Calculated properties

an O vacancy with added NH near the interface of amorphous SiO2 on amorphous InGaZnO4, 1.3 Å into the amorphous InGaZnO4 from interface 1 by HSE06 (remark: one site in one model; the passivant doesn't stay bonded at the defect; includes a wider rearrangement of the stack; this method missed its lab check) → transition level above valence band of amorphous InGaZnO4 (+3/0) 1.20 eV